At the LAK on r2SCAN geometries level, a Zn atom (bonded to 4 O at 1.89 to 2.22 Å) in low-density a-InGaZnO4 (ρ = 5.24 g/cm³) (sample 3, generated by quenching, no defect introduced) (remark: such values missed their lab check; a learned potential made the glass) shows a C_Q(⁶⁷Zn) of 37.1 MHz.